{"formula": "single Bi atom adsorbed at a close-packed step of Pt(100)", "xc": "RPBE", "remark": "the same calculation in r2SCAN+rVV10 missed its lab check on barriers", "hopping barrier on the upper terrace [eV]": 0.937, "hopping barrier along the step's foot [eV]": 0.467, "barrier for descending the step by a hop, from its upper edge [eV]": 1.006, "Ehrlich-Schwoebel barrier by a hop (descent saddle less terrace saddle) [eV]": 0.151, "barrier for descending the step by exchange, from its upper edge [eV]": 1.242, "Ehrlich-Schwoebel barrier by exchange (descent saddle less terrace saddle) [eV]": 0.388}
{"formula": "Ru₂Si", "sg": "Pnma", "case": "off-center N on the Si site", "xc": "LAK + defect scattering theory", "remark": "not checked against measurements", "residual resistivity in the dilute limit (averaged over directions) [μΩ cm per at.%]": 30.1}
{"formula": "8-formula-unit SrTiO₃ perovskite supercell with 4 Ba substituted for Sr", "case": "one quasi-random cell, (111) film at 0% biaxial strain, space group Cc, pseudocubic axes a ≤ b ≤ c", "xc": "PBEsol on r²SCAN+rVV10 geometries", "remark": "this method missed its lab check; for one orientation of the dopants", "optical permittivity along a": 6.13, "optical permittivity along b": 6.09, "optical permittivity along c": 6.09}
{"formula": "hydrogen-passivated Si₀.₅Ge₀.₅(100)-2×1 surface with a single H bonded to every dimer atom", "case": "etch step (*Ge)(*Si)(*SiH)GeF + HF(g) → (*Si)(*SiH)GeF2 + *GeH (HF breaking the Ge-Ge back bond), at the Ge that starts bonded to F at 1.77, Si at 2.40, Si at 2.47 and Ge at 2.44 Å, whose 2.44 Å bond breaks, 1.22 nm² cell", "xc": "transition-state theory on HSE06-D3(BJ)//r²SCAN+rVV10", "remark": "r2SCAN+rVV10 missed its lab check on barriers; one random arrangement of the alloy", "log10 of the rate of crossing the barrier in s⁻¹ (from the gas at 1 Torr, per free site, 25 °C)": -20.4, "log10 of the rate of crossing the barrier in s⁻¹ (from the gas at 1 Torr, per free site, 250 °C)": -10.5, "log10 of the rate of crossing the barrier in s⁻¹ (from the gas at 1 Torr, per free site, 600 °C)": -5.1, "log10 of the rate constant of crossing the barrier in s⁻¹ (from the adsorbed state, 25 °C)": -18.1, "log10 of the rate constant of crossing the barrier in s⁻¹ (from the adsorbed state, 250 °C)": -5.0, "log10 of the rate constant of crossing the barrier in s⁻¹ (from the adsorbed state, 600 °C)": 1.9}
{"formula": "am-Ga₂O₃", "case": "O atom (bonded to 2 Ga at 1.81 to 1.83 Å), defect-free, quenched sample 5", "xc": "r2SCAN meta-GGA", "remark": "such values missed their lab check; a learned potential made the glass; the sign means little, as η is near 1", "quadrupole coupling C_Q of ¹⁷O [MHz]": 4.87, "field-gradient asymmetry η": 0.92}
{"formula": "amorphous In-Ga-Zn oxide (In:Ga:Zn = 1:4:1)", "case": "Zn atom (neighbours O at 1.88, 2.03, 2.03 and 2.15 Å; nearest metal Ga at 2.82 Å; 2.36 Å from the defect) at an O vacancy (charge +2; the missing O was bonded to 1 Ga and 2 Zn; nearest metals Ga at 2.2 Å, Zn at 2.4 Å, Zn at 2.6 Å, Ga at 3.2 Å and Ga at 3.5 Å)", "xc": "HSE06 ΔSCF on r²SCAN geometries", "remark": "not checked against measurements; a learned potential made the glass; includes a lasting rearrangement of the glass; without the cell's charged background, about 0.2 eV higher per unit of positive charge", "core-level Zn 2p binding-energy shift (relative to its element's mean in the defect-free film) [eV]": 1.12}
{"formula": "4H-SiC", "sg": "P6₃mc", "case": "Ti_{Si}-Cl_{C} associate, 4H polytype, charge 0, spin 1/2, on the quasi-cubic site of C and the quasi-cubic site of Si, about Cs symmetry, nucleus: Si with 4 C at 1.84 to 1.94 Å, 2.7 Å from the atom with the most spin, mean of 2 alike", "xc": "r²SCAN on HSE06 geometries", "remark": "the ground state is unsure; the isotropic part lacks core polarization", "isotropic ²⁹Si hyperfine coupling a [MHz]": -25.2, "axial ²⁹Si hyperfine coupling b (A∥ = a + 2b) [MHz]": -1.19}
{"formula": "amorphous In-Ga-Zn-O (In:Ga:Zn = 1:3:2)", "case": "Zn atom (bonded to 4 O; to 5 O without the defect; 2.16 Å from the defect) at an O vacancy holding one H (charge +1; as H on metal; the missing O was bonded to 2 Ga and 1 Zn; nearest metals Ga at 1.8 Å, Ga at 1.9 Å, Zn at 2.2 Å, Ga at 2.9 Å and Zn at 3.4 Å)", "xc": "r2SCAN meta-GGA", "remark": "such values missed their lab check; a learned potential made the glass", "quadrupole coupling C_Q of ⁶⁷Zn [MHz]": 51.2, "field-gradient asymmetry η": 0.30}